DFT results

At the DFT (LDA) level, C2 Sn1 Ta1 (space group P-4m2) shows a density of states at the Fermi energy of 0.438 states/eV per atom and a mean carrier speed at the Fermi energy of 4.937 10⁵ m/s.